DFT results

crystal & space group & system & theory & result \\
\hline
Mo3Nb2Se10 & Cm, No. 8 & at 2 GPa & rVV10 & calculated energy gap 0.00 eV \\
CrRb3Te4 & I-43m, No. 217 & - & r2SCAN & electronic DOS in a window of about ±0.2 eV centered on the Fermi energy 0.648 states/eV per atom; spin polarization P close to the Fermi level 98.17 %; maximum atom-resolved spin moment 2.393 μ_B \\